## B₂IrMo₂ (space group Immm)
anisotropic Eliashberg theory in r2SCAN results
T_c (anisotropic Eliashberg, r2SCAN): 3.0 K